Task: estimate the HISS result for monoclinic Mg2Zn2S2SeTe [Pm, #6] (remark: doubtful: it includes the strain energy of another functional's geometry).
Answer: alloy formation enthalpy from the Pm parent compounds Zn4S2SeTe and Mg4S2SeTe -4.625 meV per atom